{"compound": "TaO(PO4)", "space_group": "Cc", "method": "TASK", "calculated band gap [eV]": 4.82}
{"compound": "AlMo(BO3)2", "space_group": "R-3", "system": "temperature: 300, grain: 20", "method": "Boltzmann equation in r2SCAN+U", "remark": "without scattering by spins", "directionally averaged κ_L at 300 K (BTE, r2SCAN+U) [W/(m K)]": 32.62, "minimum over directions of the lattice thermal conductivity κ_l at 300 K from Boltzmann transport using r2SCAN with a Hubbard U correction [W/(m K)]": 27.04, "κ_L,max/κ_L,min at 300 K from the r²SCAN+U phonon BTE": 1.31, "orientationally averaged lattice contribution to the thermal conductivity for a crystallite size of 20 nm at 300 K (DFT+U, r2SCAN functional) [W/(m K)]": 8.7}
{"compound": "CsAg4GaSnAs4Se12", "space_group": "I-4", "system": "element: Cs", "method": "r2SCAN+rVV10, harmonic", "r2SCAN wavenumber of the lowest Γ-point optical phonon (negative when imaginary) [cm-1]": -11, "highest Γ-point phonon frequency without LO-TO splitting (r2SCAN) [cm-1]": 287, "lowest cell-doubling phonon frequency (r2SCAN, negative if imaginary) [cm-1]": -9, "largest-magnitude imaginary frequency in the r2SCAN phonon spectrum (shown as negative, 0 if none) [cm-1]": -11, "highest r2SCAN phonon frequency [cm-1]": 293}
{"compound": "PbBi2Te4 (lead bismuth telluride)", "space_group": "R-3m", "system": "temperature: 600, bands: hse06, carriers: holes, doping: 19", "method": "strained cells' stresses (r2SCAN+rVV10)", "P-wave modulus (AMSET input) [GPa]": 52}